When GaInCdTe₄ (I4̄) is calculated with RPBE (remark: doubtful: it includes the strain energy of another functional's geometry), the energy relative to the composition-weighted average of CdIn₂Te₄ and CdGa₂Te₄ in their I4̄ forms is -0.437 meV/atom.